Calculations on NbMn6Al6Si8 (C2) with DFT (r2SCAN) yield a magnetization M of 0.0 μB per atom.

With DFT (r2SCAN), we obtain for Zr6MnRu3Al2O2 (P4mm) (remark: the magnetic order is undecided) a magnetization M of 0.2 μB per atom.

With DFT (r2SCAN), we obtain for CaAl2HfO6 (Pmc2_1) a crystallographic density Dx of 6.24 g/cm³, a formation energy with respect to competing phases of 51 meV per atom and an energy of cohesion of 6.71 eV atom⁻¹.

Calculations on Mo2B2O9 (C2) with DFT (r2SCAN) yield a bulk modulus B0 of 27 GPa.